formula & symmetry & method & remark & result \\
\hline
Ag$_2$CdSiO$_4$(101) slab & I$\bar{4}$, no. 82 & r2SCAN meta-GGA & may be polar & surface energy 0.71 J/m2 \\
copper chromium disulfide & R3m, no. 160 & r2SCAN+rVV10 & - & formation energy -0.78 eV/atom \\
Ga2Ge2S7 & Imm2 & r2SCAN+rVV10 & - & magnetic moment 0.00 μB/atom \\
BiGaTe & R$\bar{3}$m, no. 166 & r2SCAN+rVV10 & - & density 6.83 g/cm³; energy above competing phases 47 meV/atom; cohesive energy 2.92 eV/atom; states at Fermi level 0.05 per eV per atom \\
ordered Ga$_{0.5}$Al$_{0.5}$F$_3$(001) slab & C2/m, no. 12 & r2SCAN meta-GGA & - & surface energy 0.98 J/m2 \\
ScCoAlSi & Cmc2$_1$, no. 36 & r2SCAN meta-GGA & - & resistivity at 300 K of a square wire 8 nm wide in r2SCAN 22.3 μΩ cm \\
Sc$_2$Ir$_5$Ge & Pbam, no. 55 & r2SCAN meta-GGA & - & magnetic moment 0.00 μB/atom \\
HgPd$_3$Au$_4$Po$_4$Te$_6$ & C2/m, no. 12 & r2SCAN meta-GGA & - & density 10.30 g/cm³; energy above competing phases 96 meV/atom; cohesive energy 2.81 eV/atom; states at Fermi level 0.51 per eV per atom \\
Ta$_7$Mo$_2$Ga$_3$ & P4$_2$/mmc, no. 131 & r2SCAN, intrinsic part, bands filled at 300 K & - & spin Hall conductivity in r2SCAN -900 ħ/e S/cm; spin Hall conductivity in r2SCAN with the spin along its own flow 230 ħ/e S/cm \\
ZnGa$_{12}$O$_{19}$ & R$\bar{3}$, no. 148 & r2SCAN meta-GGA & - & magnetic moment 0.00 μB/atom \\
Fe$_4$CoCu & P3m1, no. 156 & r2SCAN meta-GGA & - & volume 11.6 Å³/atom \\
BaCuScS$_3$ & Cmcm, no. 63 & derived from AMSET without the carriers' screening of phonons (r2SCAN's bands fitted to HSE06's, with spin-orbit coupling), and from the phonons' Boltzmann equation (r2SCAN) & - & peak figure of merit with holes at 600 K for the lattice scaled from 300 K 0.17 \\